Calculations on yttrium hexaboride [Pm3̄m, #221] (+1% uniaxial strain along [111]) with hybrid DFT (HSE06) yield a D(E) averaged from about 0.2 eV below to about 0.2 eV above EF of 0.105 states/eV per atom.
Calculations on Sr₄SbAsBr₂ [P2₁/m, #11] with DFT (PBEsol) yield a computed smallest direct gap of 0.869 eV.
Calculations on SnWS2Se2 [P-3m1] with LDA (VWN) yield a D(E) averaged from about 0.2 eV below to about 0.2 eV above EF of 0.276 states/eV per atom.
With DFT (PBEsol), we obtain for YPd₂In₃ [P6/mmm, #191] a C33 of 198.4 GPa, a C44 of 54.19 GPa, a ν (Hill average) of 0.306, a longitudinal sound velocity vl (polycrystalline) of 4.343 km s⁻¹, a transverse wave speed cT in a polycrystalline solid of 2.295 km s⁻¹ and a Debye temperature derived from elastic moduli of 278.0 K.